Simulation summary

K2RhO2F (space group P-3m1) by SOGGA11 => enthalpy of formation -1.07 eV per atom
Ca4N2HCl (space group R-3m) by DFT-LDA => enthalpy of formation -1.45 eV per atom
CaLaSi2 (space group Pmc2_1) by GGA-PBEsol => bulk resistivity at room temperature 94.9 uOhm cm
Nb4W (space group I4/m), +1.5% biaxial strain in the (001) plane by rev-vdW-DF2 => volume per atom 17.6 Å³/atom
Zr2SiSb3 (space group P-4m2) by GGA-PBEsol => DOS within ~0.2 eV of EF 0.306 states/eV per atom, polycrystalline shear modulus in the Voigt-Reuss-Hill approximation 69.01 GPa, Hill-averaged Young's modulus 169.9 GPa, single-crystal elastic constant C11 181.4 GPa, single-crystal elastic constant C12 72.85 GPa, single-crystal elastic constant C13 55.75 GPa
TiVS4 (space group P2/m) by DFT-LDA (remark: doubtful: the cells may be in different spin or electronic states, so their differences needn't come from the stated change) => DOS within ~0.4 eV of EF 0.653 states/eV per atom
InGa3Sb2As2 (space group R3m) by WC => volume per atom 27.6 Å³/atom
Pd5Sn (space group C2) by AM05 => DOS within ~0.2 eV of EF 0.628 states/eV per atom
Li2MgSnSe4 (space group P2/m) by r²SCAN (remark: without LO-TO splitting) => highest optical phonon frequency at Γ 308 1/cm
Zr2CuAl (space group I4/mmm) by GGA-PBEsol => DOS within ~0.2 eV of EF 0.775 states/eV per atom, mean magnitude of the group velocity on the Fermi surface 3.986 10⁵ m/s, polycrystalline shear modulus in the Voigt-Reuss-Hill approximation 39.31 GPa, Hill-averaged Young's modulus 105.9 GPa, single-crystal elastic constant C11 158.6 GPa, single-crystal elastic constant C12 69.18 GPa
ZrMoCN (space group P31m) by GGA-PBEsol => DOS within ~0.4 eV of EF 0.462 states/eV per atom, polycrystalline shear modulus in the Voigt-Reuss-Hill approximation 109.0 GPa, Hill-averaged Young's modulus 286.2 GPa, single-crystal elastic constant C11 369.6 GPa, single-crystal elastic constant C12 208.0 GPa, single-crystal elastic constant C13 163.8 GPa
GaAl2P2Sb (space group I-4m2) by WC => average electron effective mass 0.36 m_0